DFT results

MoPt5Cu4 (P4/mmm) ((001) biaxial strain, ε = +2%) was studied in DFT (r2SCAN), where its density of states within about 0.2 eV of the Fermi energy equals 0.708 states/eV per atom, its E(ε) − E(0) equals 6.244 meV per atom and its average in-plane stress (tensile positive) equals 3.139 GPa.
Within DFT-LDA, Pd3TeSSe4 (P3m1) ((0001) biaxial strain, ε = +0.5%) is found to have a density of states within about 0.2 eV of the Fermi energy of 0.444 states/eV per atom.
hexagonal PtSn (sheared by +2.4% between the [11-20] and [1-100] axes) was studied in DFT (PBEsol), where its density of states within about 0.2 eV of the Fermi energy equals 0.367 states/eV per atom, its average Fermi velocity equals 9.673 10⁵ m/s, its E(ε) − E(0) equals 0.737 meV per atom and its shear component of the stress tensor equals 0.542 GPa.
La6Co2Pt (P-31m) was studied in DFT-LDA, where its density of states within about 0.2 eV of the Fermi energy equals 1.040 states/eV per atom.
W6InSn (Pm-3) was studied in DFT-LDA, where its density of states within about 0.2 eV of the Fermi energy equals 0.547 states/eV per atom.
Ba3Ga2Ge2 (Immm) ((001) biaxial strain, ε = +2.4%) was studied in DFT (r2SCAN), where its density of states within about 0.2 eV of the Fermi energy equals 0.303 states/eV per atom, its E(ε) − E(0) equals 8.091 meV per atom and its average in-plane stress (tensile positive) equals 1.774 GPa.
Within DFT-LDA, ReCo2Ge (Fm-3m) is found to have a density of states within about 0.2 eV of the Fermi energy of 1.973 states/eV per atom, an average Fermi velocity of 1.627 10⁵ m/s, a spin polarization around the Fermi energy of -33.76 % and a largest local spin magnetic moment μ_spin of 0.644 Bohr magnetons.
Within LAK, Sn2TaSe4Te2 (P3m1) is found to have a density of states within about 0.2 eV of the Fermi energy of 0.340 states/eV per atom.
TiS (P-6m2) was studied in DFT (r2SCAN), where its density of states within about 0.2 eV of the Fermi energy equals 0.163 states/eV per atom and its average Fermi velocity equals 2.536 10⁵ m/s.
Within mBEEF, MgCo2Ge (P4/mmm) is found to have a density of states within about 0.2 eV of the Fermi energy of 0.311 states/eV per atom, an average Fermi velocity of 4.503 10⁵ m/s, a spin polarization around the Fermi energy of 31.95 % and a largest local spin magnetic moment μ_spin of 0.305 Bohr magnetons.
ScBi2AlGaN5 (Cm) (on the lattice of ScIn2AlGaN5) was studied in BLYP, where its density of states within about 0.2 eV of the Fermi energy equals 0.082 states/eV per atom.
Within hybrid DFT (HSE06), CdSr2RhO5 (Immm) (-2.25% biaxial strain in the (001) plane) (remark: doubtful: the k-mesh, or the interpolation on it, may be too coarse) is found to have a density of states within about 0.2 eV of the Fermi energy of 0.082 states/eV per atom.